Computed values

[r2SCAN+rVV10] wurtzite AlN(0001) capacitor with shorted TiC(110) electrodes, 8 cation planes thick, rock-salt TiC strained to fit the film, single domain, at the interface that the polarization points toward (remark: not checked against measurements; an electrode reconstructed; an interface reacted): areal density of contacts between aluminum in the film and carbon in the electrode = 9.6 per nm², length of the shortest contact between aluminum in the film and carbon in the electrode = 1.99 Å, mean interfacial bond length between film Al and electrode C = 2.15 Å, areal density of contacts between nitrogen in the film and titanium in the electrode = 1.2 per nm², length of the shortest contact between nitrogen in the film and titanium in the electrode = 2.58 Å, mean interfacial bond length between film N and electrode Ti = 2.58 Å